compound; system; functional; remark; result
an adlayer of acac on Al-terminated RuAl(100); 1.07 nm² cell, acac: acetylacetonate; rev-vdW-DF2; "not checked against measurements; a forced packing, past saturation"; mean formation energy per adsorbate (5.6 per nm², against CH4(g), H2O(g) and H2(g)) 4.24 eV
SiF adsorbed on Rh(111); 1.01 nm² cell; rev-vdW-DF2; -; "mean formation energy per adsorbate (1.0 per nm², against HF(g), SiH4(g) and H2(g)) -3.14 eV; mean formation energy per adsorbate (4.0 per nm², against HF(g), SiH4(g) and H2(g)) -3.14 eV; mean formation energy per adsorbate (6.0 per nm², against HF(g), SiH4(g) and H2(g)) -3.13 eV; mean formation energy per adsorbate (7.9 per nm², against HF(g), SiH4(g) and H2(g)) -3.11 eV; mean formation energy per adsorbate (9.9 per nm², against HF(g), SiH4(g) and H2(g)) -2.91 eV; mean formation energy per adsorbate (12.9 per nm², against HF(g), SiH4(g) and H2(g)) -2.47 eV"
adsorbed layer of fluorine atoms on the Si termination of TiSi(210) (lattice constants a > c > b); 0.97 nm² cell; RPBE//rev-vdW-DF2; "not checked against measurements; lies above a mixture of thinner and denser layers in rev-vdW-DF2"; "mean formation energy per adsorbate (6.2 per nm², against F2(g)) -3.58 eV; mean formation energy per adsorbate (8.2 per nm², against F2(g)) -3.46 eV; mean formation energy per adsorbate (10.3 per nm², against F2(g)) -3.38 eV; mean formation energy per adsorbate (12.3 per nm², against F2(g)) -3.35 eV"
an adlayer of NH on Hf/N-terminated HfN(100); 1.03 nm² cell; r²SCAN+rVV10//rev-vdW-DF2; "not checked against measurements; the surface itself rearranges; the program warned about an electronic state"; mean formation energy per adsorbate (3.9 per nm², against NH3(g) and H2(g)) -0.45 eV
overlayer of P atoms on hexagonal MoSi₂(101̄1) (Si termination); 1.07 nm² cell; optB88-vdW//rev-vdW-DF2; "not checked against measurements; the surface itself rearranges; at best metastable in rev-vdW-DF2; lies above a mixture of thinner and denser layers in rev-vdW-DF2"; mean formation energy per adsorbate (15.9 per nm², against PH3(g) and H2(g)) -0.24 eV
an adlayer of SiF on Si-terminated CoSi2(111); 1.12 nm² cell; optB88-vdW//rev-vdW-DF2; not checked against measurements; "mean formation energy per adsorbate (0.9 per nm², against HF(g), SiH4(g) and H2(g)) -1.57 eV; mean formation energy per adsorbate (3.6 per nm², against HF(g), SiH4(g) and H2(g)) -1.70 eV; mean formation energy per adsorbate (5.4 per nm², against HF(g), SiH4(g) and H2(g)) -1.68 eV; mean formation energy per adsorbate (8.1 per nm², against HF(g), SiH4(g) and H2(g)) -1.63 eV; mean formation energy per adsorbate (9.0 per nm², against HF(g), SiH4(g) and H2(g)) -1.55 eV; mean formation energy per adsorbate (9.9 per nm², against HF(g), SiH4(g) and H2(g)) -1.48 eV"
acac adlayer on mixed Al/Sc-terminated Al₃Sc(111); 2.03 nm² cell, acac: acetylacetonate; rev-vdW-DF2; "not checked against measurements; the surface itself rearranges; at best metastable in rev-vdW-DF2; may be far too high, as forms that rebuild the surface were set aside"; mean formation energy per adsorbate (4.4 per nm², against CH4(g), H2O(g) and H2(g)) 4.23 eV
acac adlayer on mixed Ni/Si-terminated NiSi(111); 1.16 nm² cell, acac: acetylacetonate; RPBE//rev-vdW-DF2; "not checked against measurements; the surface itself rearranges; a forced packing, past saturation"; mean formation energy per adsorbate (5.2 per nm², against CH4(g), H2O(g) and H2(g)) 7.95 eV
an adlayer of (CH3)3CN on Si-terminated TaSi2(10-12); 2.04 nm² cell; r²SCAN+rVV10//rev-vdW-DF2; not checked against measurements; "mean formation energy per adsorbate (0.5 per nm², against CH4(g), NH3(g) and H2(g)) 1.87 eV; mean formation energy per adsorbate (1.0 per nm², against CH4(g), NH3(g) and H2(g)) 1.89 eV; mean formation energy per adsorbate (1.5 per nm², against CH4(g), NH3(g) and H2(g)) 1.98 eV; mean formation energy per adsorbate (2.0 per nm², against CH4(g), NH3(g) and H2(g)) 1.99 eV; mean formation energy per adsorbate (2.5 per nm², against CH4(g), NH3(g) and H2(g)) 2.04 eV; mean formation energy per adsorbate (2.9 per nm², against CH4(g), NH3(g) and H2(g)) 2.13 eV"
layer of N adatoms on the Si-terminated (112) surface of tetragonal WSi₂; 1.24 nm² cell; rev-vdW-DF2; not checked against measurements; "mean formation energy per adsorbate (0.8 per nm², against N2(g)) -0.97 eV; mean formation energy per adsorbate (2.4 per nm², against N2(g)) -1.06 eV"
adlayer of TiCp on Si-terminated C49-TiSi2(021) (axes a < c < b); 1.9 nm² cell; RPBE//rev-vdW-DF2; not checked against measurements; "mean formation energy per adsorbate (3.7 per nm², against Ti(s), CH4(g) and H2(g)) 5.18 eV; mean formation energy per adsorbate (4.2 per nm², against Ti(s), CH4(g) and H2(g)) 5.46 eV"
adlayer of Cp on Si-terminated PtSi(011) (axes b < a < c); 1.58 nm² cell; optB88-vdW//rev-vdW-DF2; not checked against measurements; "mean formation energy per adsorbate (0.6 per nm², against CH4(g) and H2(g)) 4.82 eV; mean formation energy per adsorbate (1.3 per nm², against CH4(g) and H2(g)) 4.79 eV; mean formation energy per adsorbate (1.9 per nm², against CH4(g) and H2(g)) 4.82 eV; mean formation energy per adsorbate (2.5 per nm², against CH4(g) and H2(g)) 4.84 eV; mean formation energy per adsorbate (3.2 per nm², against CH4(g) and H2(g)) 4.90 eV; mean formation energy per adsorbate (3.8 per nm², against CH4(g) and H2(g)) 4.94 eV"
adlayer of TaCp on N-terminated ε-TaN(10-11); 1.12 nm² cell; rev-vdW-DF2; "not checked against measurements; a forced packing, past saturation"; mean formation energy per adsorbate (5.4 per nm², against Ta(s), CH4(g) and H2(g)) 5.21 eV
adlayer of hfac on Cu(111); 1.41 nm² cell, hfac: hexafluoroacetylacetonate; RPBE//rev-vdW-DF2; "not checked against measurements; a forced packing, past saturation"; mean formation energy per adsorbate (4.3 per nm², against H2O(g), CH4(g), HF(g) and H2(g)) 13.64 eV
an adlayer of CN on Ir(111); 1.03 nm² cell; optB88-vdW//rev-vdW-DF2; -; "mean formation energy per adsorbate (9.7 per nm², against CH4(g), NH3(g) and H2(g)) 2.81 eV; mean formation energy per adsorbate (10.7 per nm², against CH4(g), NH3(g) and H2(g)) 2.87 eV; mean formation energy per adsorbate (11.6 per nm², against CH4(g), NH3(g) and H2(g)) 2.95 eV; mean formation energy per adsorbate (15.5 per nm², against CH4(g), NH3(g) and H2(g)) 3.33 eV"
atomic Si overlayer on NiSi₂(111), Si-terminated surface; 1.15 nm² cell; rev-vdW-DF2; "not checked against measurements; at best metastable in rev-vdW-DF2"; mean formation energy per adsorbate (16.5 per nm², against SiH4(g) and H2(g)) 0.07 eV
adsorbed CH₃CH(CH₃)O on the Si/Ti-terminated (0001) surface of Ti₅Si₃; 1.44 nm² cell; RPBE//rev-vdW-DF2; "not checked against measurements; the surface itself rearranges; a forced packing, past saturation; its magnetic state may differ from rev-vdW-DF2's; the program warned about an electronic state"; mean formation energy per adsorbate (6.3 per nm², against CH4(g), H2O(g) and H2(g)) 2.67 eV
CH₃O adsorbed on Ru(101̄1); 0.93 nm² cell; RPBE//rev-vdW-DF2; the surface itself rearranges; mean formation energy per adsorbate (13.0 per nm², against CH4(g), H2O(g) and H2(g)) 2.47 eV
adlayer of NH₂ on the Si termination of NbSi₂(101̄2); 1.53 nm² cell; r²SCAN+rVV10//rev-vdW-DF2; "not checked against measurements; the surface itself rearranges; at best metastable in rev-vdW-DF2; may be far too high, as forms that rebuild the surface were set aside"; mean formation energy per adsorbate (14.3 per nm², against NH3(g) and H2(g)) -0.36 eV
an adlayer of SiH on Mo(111); 1.2 nm² cell; rev-vdW-DF2; lies above a mixture of thinner and denser layers in rev-vdW-DF2; mean formation energy per adsorbate (3.3 per nm², against SiH4(g) and H2(g)) -2.21 eV
O adatoms on the Al-terminated (110) surface of γ-TiAl; 1.37 nm² cell; r²SCAN+rVV10//rev-vdW-DF2; "not checked against measurements; the slab's lower magnetic state isn't used"; mean formation energy per adsorbate (0.7 per nm², against O2(g)) -4.57 eV
adsorbed NH on the Co/Si-terminated (100) surface of CoSi; 1.17 nm² cell; r²SCAN+rVV10//rev-vdW-DF2; "not checked against measurements; the surface itself rearranges; the slab's lower magnetic state isn't used"; "mean formation energy per adsorbate (17.9 per nm², against NH3(g) and H2(g)) 0.49 eV; mean formation energy per adsorbate (20.5 per nm², against NH3(g) and H2(g)) 0.63 eV"
an adlayer of atomic Br on Sc/Si-terminated ScSi(010) (axes c < a < b); 1.16 nm² cell; rev-vdW-DF2; "not checked against measurements; the program warned about an electronic state"; "mean formation energy per adsorbate (0.9 per nm², against Br2(g)) -3.12 eV; mean formation energy per adsorbate (2.6 per nm², against Br2(g)) -3.06 eV; mean formation energy per adsorbate (3.4 per nm², against Br2(g)) -3.05 eV; mean formation energy per adsorbate (5.2 per nm², against Br2(g)) -2.89 eV; mean formation energy per adsorbate (6.0 per nm², against Br2(g)) -2.81 eV; mean formation energy per adsorbate (6.9 per nm², against Br2(g)) -2.75 eV"
OH adsorbed on W(110); 1.14 nm² cell; RPBE//rev-vdW-DF2; -; "mean formation energy per adsorbate (12.3 per nm², against H2O(g) and H2(g)) -0.71 eV; mean formation energy per adsorbate (14.1 per nm², against H2O(g) and H2(g)) -0.66 eV; mean formation energy per adsorbate (14.9 per nm², against H2O(g) and H2(g)) -0.55 eV"